First-principles data

According to r2SCAN+rVV10, the (101) surface of Sm4Cu5P7 (I-42m) has a surface energy of 1.15 J/m2.
According to DFT-r2SCAN, the (102) surface of Ti2TaC3 (Pnma) has a surface energy of 2.00 J/m2.